Calculated properties

| Compound | Space group | System | Method | Result |
|---|---|---|---|---|
| Zn6SSeTe4 | P3m1, #156 | - | r2SCAN+D3(BJ)-ATM | volume 25.7 Å³/atom |
| Cd$_3$S$_4$SeZn$_2$ | R3m, #160 | ε_[11$\bar{2}$0] = -1%, uniaxial | Stillinger-Weber (force field) | energy relative to the unstrained cell 0.766 meV/atom; uniaxial stress, positive in tension -1.042 GPa |
| MgMoO$_4$ | I4$_1$/amd, #141 | - | HSE | mean electron effective mass 1.49 m_e |
| BW$_2$ | I4/mcm, #140 | - | DFT-LDA | density of states within about 0.4 eV of the Fermi level 0.554 states/eV per atom |